Calculated properties

LuHAt2 (space group P63/mmc) (at 4 GPa) was studied in optB88-vdW, where its calculated electronic band gap equals 2.29 eV.
orthorhombic ZnBiBr (space group No. 63) was studied in DFT-LDA (remark: without LO-TO splitting), where its highest Γ-point phonon frequency equals 198 1/cm.
Within GGA-PBEsol, trigonal NaLiBe$_{2}$Sb$_{2}$ (space group No. 164) is found to have a formation energy from the elements of -0.19 eV/atom.
Within GGA-PBEsol, rhombohedral Ge$_{9}$Sn$_{5}$ (space group No. 160) is found to have an elastic stiffness coefficient c$_{33}$ of 109.5 GPa, an elastic stiffness coefficient c$_{44}$ of 29.60 GPa, a Poisson's ratio (Voigt–Reuss–Hill average) of 0.257, a calculated Vickers hardness (empirical relation) of 4.862 GPa, a polycrystalline longitudinal sound velocity of 4.235 km s⁻¹ and a transverse sound velocity v$_{t}$ of the polycrystalline aggregate of 2.423 km s⁻¹.